Calculated properties

formula, symmetry, theory, computed band gap [eV]
monoclinic TiSbTe4, #11, r2SCAN+rVV10, 0.00